Computed values

Crystal, Space group, experiment, Method, Formation energy from the elements [eV/atom]
Ag2PtCl6, P-31m, "Ag2PtCl6 (Fm-3m): formation enthalpy -527 kJ/mol, or -0.607 eV/atom (single crystal, 298 K)", r2SCAN, -0.6